Simulation summary

At the hybrid DFT (HSE06) level, orthorhombic Nb₂CaO₄ (Pmc2₁, No. 26) shows a theoretical least direct gap of 2.35 eV. According to hybrid DFT (HSE06), monoclinic LaKP₂Se₆ (P2₁, No. 4) has a theoretical least direct gap of 3.00 eV.